DFT results

- monoclinic Hf4PtMg (space group C2/m): r²SCAN N(E) within ~0.2 eV of EF 0.611 states/eV per atom
- trigonal Ga2NAs (space group P3m1), (10-10) biaxial strain, ε = +1%: SCAN N(E) within ~0.2 eV of EF 0.138 states/eV per atom